Simulation summary

When an isolated 0.76 nm thick (100) slab of cubic rhodium (Fm-3m, no. 225) (slab of 4 atomic layers, ordered Cl adlayer (6.9 atoms/nm²) on the top surface) is calculated with RPBE on rescaled r²SCAN geometries (remark: not checked against measurements), the adsorption energy per Cl atom (against ½ Cl2, negative if bound, without zero-point energy) is -1.75 eV.

When an isolated 1.06 nm thick (110) slab of cubic AlIr (Pm-3m, no. 221) (slab of 5 atomic layers, ordered Cl adlayer (7.9 atoms/nm²) on the top surface) is calculated with PBEsol on rescaled r²SCAN geometries (remark: not checked against measurements; the adsorbed atoms are so close that they probably repel and overlap), the adsorption energy per Cl atom (against ½ Cl2, negative if bound, without zero-point energy) is -1.76 eV.

We ran RPBE on rescaled r²SCAN geometries on an isolated 0.73 nm thick (111) slab of cubic molybdenum (Im-3m, no. 229) (slab of 8 atomic layers, ordered Cl adlayer (5.8 atoms/nm²) on the top surface) (remark: not checked against measurements) and found that its adsorption energy per Cl atom (against ½ Cl2, negative if bound, without zero-point energy) is -2.79 eV.